Crystal  Space group  Theory  Remark  Result
Hf2ZrN2  P-3c1  r2SCAN meta-GGA  -  mean specific surface energy of the Wulff polyhedron 2.104 J/m^2; area fraction of the dominant facet family in the Wulff shape 63 %; flatness of the crystal's equilibrium form 1; crystal elongation from the Wulff construction 1.15; degree of sphericity of the equilibrium crystal habit 0.94; energy of formation for a particle 5 nanometres in size -1.327 eV/atom
AlFe3Mn4  #166  r2SCAN meta-GGA  -  mean specific surface energy of the Wulff polyhedron 1.88 J/m^2; flatness of the crystal's equilibrium form 1.07; crystal elongation from the Wulff construction 1; degree of sphericity of the equilibrium crystal habit 0.96; energy of formation for a particle 5 nanometres in size 0.235 eV/atom
GaLi3Rh2  #164  r2SCAN meta-GGA  with most of the surface rearranged  mean specific surface energy of the Wulff polyhedron 0.874 J/m^2; area fraction of the dominant facet family in the Wulff shape 82 %; flatness of the crystal's equilibrium form 1.29; crystal elongation from the Wulff construction 1; degree of sphericity of the equilibrium crystal habit 0.91; energy of formation for a particle 5 nanometres in size -0.239 eV/atom
PtAu2Sn4  R-3m  r2SCAN+rVV10  -  mean specific surface energy of the Wulff polyhedron 0.80 J/m^2; area fraction of the dominant facet family in the Wulff shape 34 %; flatness of the crystal's equilibrium form 1; crystal elongation from the Wulff construction 1.12; degree of sphericity of the equilibrium crystal habit 0.95; energy of formation for a particle 5 nanometres in size -0.075 eV/atom
BaSr4O5  R-3m  r2SCAN meta-GGA  -  mean specific surface energy of the Wulff polyhedron 0.54 J/m^2; area fraction of the dominant facet family in the Wulff shape 100 %; flatness of the crystal's equilibrium form 1; crystal elongation from the Wulff construction 1; degree of sphericity of the equilibrium crystal habit 0.81; energy of formation for a particle 5 nanometres in size -2.827 eV/atom
CoSc2Th  #63  r2SCAN+rVV10  -  mean specific surface energy of the Wulff polyhedron 1.421 J/m^2; area fraction of the dominant facet family in the Wulff shape 22 %; flatness of the crystal's equilibrium form 1.08; crystal elongation from the Wulff construction 1.14; degree of sphericity of the equilibrium crystal habit 0.94; energy of formation for a particle 5 nanometres in size 0.144 eV/atom
O4RuZn  #65  r2SCAN meta-GGA  -  mean specific surface energy of the Wulff polyhedron 0.72 J/m^2; area fraction of the dominant facet family in the Wulff shape 58.1 %; flatness of the crystal's equilibrium form 1.11; crystal elongation from the Wulff construction 1.11; degree of sphericity of the equilibrium crystal habit 0.91; energy of formation for a particle 5 nanometres in size -1.030 eV/atom
ScTi2Pb  Cmcm  DFT (PBEsol)  -  mean specific surface energy of the Wulff polyhedron 1.27 J/m^2; area fraction of the dominant facet family in the Wulff shape 43 %; flatness of the crystal's equilibrium form 1.77; crystal elongation from the Wulff construction 1; degree of sphericity of the equilibrium crystal habit 0.86; energy of formation for a particle 5 nanometres in size -0.056 eV/atom